DFT results

Calculations on interstitial Bi in a-SiN:H with 20 at.% H (charge state q = 0, lowest-energy site per supercell, averaged over supercells) with DFT (r2SCAN) (remark: this method missed its lab check; the glass is a bond-switching model) yield a distance from Bi to its nearest atom of 2.29 Å.